Simulation summary

Calculations on polar o-ZrO2 with 12.5% of the cations replaced by Y and 3.12% of the O sites left vacant as compensation (one Zr28Y4O62 quasi-random supercell as a single-domain (001) film, equibiaxial strain of -2%, Voigt axes set with 1 on the long axis and 3 on the polarization vector counted from the fluorite structure) with r²SCAN+rVV10 (remark: a more distorted form of the stress-free polar phase is lower; linear only in small strains) yield an unrelaxed-ion elastic constant C33 of 444 GPa.